{"compound": "Sc3In3Al2N8", "space_group": "P3m1", "system": "neutral vacancy on the scandium sublattice, 32-atom cell", "method": "DFT-r2SCAN", "total spin magnetic moment of the cell [μB]": 3, "largest local spin magnetic moment μ_spin [μB]": 0.619}
{"compound": "orthorhombic MnGeN2", "system": "antimony replacing germanium, 1 in 8", "method": "DFT-HSE06", "total spin magnetic moment of the cell [μB]": 1, "largest local spin magnetic moment μ_spin [μB]": 4.199}
{"compound": "Mg2NiBr6", "space_group": "C2/m", "system": "S substituting for Br (next to 2 Mg and 1 Ni), 1 in 18", "method": "DFT (LDA)", "total spin magnetic moment of the cell [μB]": 5, "largest local spin magnetic moment μ_spin [μB]": 1.323}
{"compound": "LaBiO4", "space_group": "P21/c", "system": "germanium replacing bismuth, 1 in 4", "method": "DFT-r2SCAN", "total spin magnetic moment of the cell [μB]": 1, "largest local spin magnetic moment μ_spin [μB]": 0.623}
{"compound": "MgCd7S8", "space_group": "P3m1", "system": "Ag substituting for Cd (site 2 of 3), 1 in 14", "method": "DFT-PBEsol", "remark": "doubtful", "total spin magnetic moment of the cell [μB]": 0.475, "largest local spin magnetic moment μ_spin [μB]": 0.089}
{"compound": "β-SeO2", "space_group": "Pmc21", "system": "silver replacing selenium (site 2 of 2), 1 in 8", "method": "TASK", "total spin magnetic moment of the cell [μB]": 1, "largest local spin magnetic moment μ_spin [μB]": 0.476}
{"compound": "Li3ScB2O6", "space_group": "P21/c", "system": "zinc replacing boron, 1 in 8", "method": "r2SCAN+D3(BJ)", "total spin magnetic moment of the cell [μB]": 1, "largest local spin magnetic moment μ_spin [μB]": 0.344}
{"compound": "theta-Al2O3", "system": "arsenic replacing oxygen (site 1 of 3), 1 in 36", "method": "DFT (LDA)", "total spin magnetic moment of the cell [μB]": 1, "largest local spin magnetic moment μ_spin [μB]": 0.647}
{"compound": "2H-MoS2", "system": "gadolinium replacing molybdenum, 1 in 8", "method": "RS-DDH", "remark": "doubtful", "total spin magnetic moment of the cell [μB]": 9.5, "largest local spin magnetic moment μ_spin [μB]": 6.963}
{"compound": "MgMnF4", "space_group": "P21/c", "system": "chlorine replacing fluorine (next to 1 Mg and 2 Mn), 1 in 24", "method": "r2SCAN+rVV10", "total spin magnetic moment of the cell [μB]": 0.000, "largest local spin magnetic moment μ_spin [μB]": 4.444}
{"compound": "tetragonal perovskite SrHfO3", "system": "tungsten replacing hafnium, 1 in 6", "method": "v2-sregTM", "total spin magnetic moment of the cell [μB]": 2.045, "largest local spin magnetic moment μ_spin [μB]": 1.341}
{"compound": "KVCl6", "space_group": "F-43m", "system": "neutral vacancy on the vanadium sublattice, 32-atom cell", "method": "DFT-r2SCAN", "total spin magnetic moment of the cell [μB]": 1, "largest local spin magnetic moment μ_spin [μB]": 0.553}
{"compound": "Pd2Cu", "space_group": "I4/mmm", "system": "iron replacing copper, 1 in 9", "method": "DFT-PBEsol", "remark": "doubtful", "total spin magnetic moment of the cell [μB]": 4.697}
{"compound": "monoclinic Ba2BiTaO6", "system": "germanium replacing tantalum, 1 in 4", "method": "DFT-r2SCAN", "remark": "doubtful", "total spin magnetic moment of the cell [μB]": 0.991}
{"compound": "Cs2MnSnTe4", "space_group": "P-1", "system": "bismuth replacing manganese, 1 in 4", "method": "DFT (LDA)", "remark": "doubtful: the moment doesn't fit the electron count, so bands are partly filled on this k-mesh", "total spin magnetic moment of the cell [μB]": 14.17, "largest local spin magnetic moment μ_spin [μB]": 4.647}
{"compound": "Ba3W2O9", "space_group": "R-3m", "system": "cesium replacing barium (site 2 of 2), 1 in 6", "method": "r2SCAN+rVV10", "total spin magnetic moment of the cell [μB]": 1, "largest local spin magnetic moment μ_spin [μB]": 0.171}
{"compound": "WCl4", "space_group": "C2/m", "system": "neutral native chlorine interstitial, 40-atom cell", "method": "DFT-PBEsol", "remark": "doubtful", "total spin magnetic moment of the cell [μB]": 0.000, "largest local spin magnetic moment μ_spin [μB]": 0.000}
{"compound": "ilmenite-type ZnSiO3", "space_group": "R-3", "system": "Au substituting for Zn, 1 in 8", "method": "DFT-PBEsol", "total spin magnetic moment of the cell [μB]": 1, "largest local spin magnetic moment μ_spin [μB]": 0.480}
{"compound": "Si2N2O", "space_group": "Cmc21", "system": "molybdenum replacing silicon, 1 in 24", "method": "DFT-r2SCAN", "total spin magnetic moment of the cell [μB]": 2}
{"compound": "geikielite (MgTiO3)", "space_group": "R-3", "system": "zinc replacing titanium, 1 in 8", "method": "DFT-r2SCAN", "total spin magnetic moment of the cell [μB]": 1.999, "largest local spin magnetic moment μ_spin [μB]": 0.320}
{"compound": "ScCo4Al", "space_group": "F-43m", "system": "copper replacing cobalt, 1 in 16", "method": "DFT-r2SCAN", "remark": "doubtful", "total spin magnetic moment of the cell [μB]": 21.99}
{"compound": "In5AlN5As", "space_group": "P3m1", "system": "neutral vacancy on the indium sublattice (site 4 of 5), 36-atom cell", "method": "r2SCAN+rVV10", "remark": "doubtful: a label or description may not fit the structure that was computed", "total spin magnetic moment of the cell [μB]": 0.123, "largest local spin magnetic moment μ_spin [μB]": 0.020}
{"compound": "Ga8Se3S5", "space_group": "P1", "system": "chlorine replacing selenium (site 1 of 3), 1 in 6", "method": "rVV10", "remark": "doubtful: this method may have relaxed the cell to another structure than the given one", "total spin magnetic moment of the cell [μB]": 0.333, "largest local spin magnetic moment μ_spin [μB]": 0.030}
{"compound": "Cr2Se2ClI", "space_group": "Pmm2", "system": "bromine replacing iodine, 1 in 4", "method": "TASK", "total spin magnetic moment of the cell [μB]": 24, "largest local spin magnetic moment μ_spin [μB]": 3.458}
{"compound": "CaV2O4", "space_group": "I41/amd", "system": "cobalt replacing vanadium, 1 in 8", "method": "optPBE-vdW", "remark": "doubtful: the moment doesn't fit the electron count, so bands are partly filled on this k-mesh", "total spin magnetic moment of the cell [μB]": 1.599, "largest local spin magnetic moment μ_spin [μB]": 2.310}
{"compound": "ZnSnSb2", "space_group": "I-42d", "system": "silicon replacing zinc, 1 in 8", "method": "DFT-PBEsol", "remark": "doubtful", "total spin magnetic moment of the cell [μB]": 0.479, "largest local spin magnetic moment μ_spin [μB]": 0.024}
{"compound": "BaY2O4", "space_group": "Cmcm", "system": "neutral vacancy on the oxygen sublattice (next to 3 Y), 28-atom cell", "method": "DFT-PBEsol", "remark": "doubtful", "total spin magnetic moment of the cell [μB]": 0.167, "largest local spin magnetic moment μ_spin [μB]": 0.008}
{"compound": "TaMnPt2", "space_group": "P4/mmm", "system": "niobium replacing tantalum, 1 in 8", "method": "DFT-r2SCAN", "total spin magnetic moment of the cell [μB]": 15.76, "largest local spin magnetic moment μ_spin [μB]": 3.186}
{"compound": "CaCuAs", "space_group": "P31m", "system": "Co substituting for Cu, 1 in 9", "method": "DFT-PBEsol", "total spin magnetic moment of the cell [μB]": 1.926, "largest local spin magnetic moment μ_spin [μB]": 1.460}
{"compound": "cinnabar-type HgSe", "space_group": "P3221", "system": "niobium replacing mercury, 1 in 12", "method": "DFT (LDA)", "remark": "doubtful", "total spin magnetic moment of the cell [μB]": 0.436, "largest local spin magnetic moment μ_spin [μB]": 0.175}
{"compound": "V5S8", "space_group": "C2/m", "system": "phosphorus replacing vanadium (site 1 of 3), 20% P", "method": "DFT-r2SCAN", "total spin magnetic moment of the cell [μB]": 7.022, "largest local spin magnetic moment μ_spin [μB]": 1.654}
{"compound": "HfSnO4", "space_group": "I-4m2", "system": "In substituting for Hf, 1 in 5", "method": "WC", "total spin magnetic moment of the cell [μB]": 1, "largest local spin magnetic moment μ_spin [μB]": 0.173}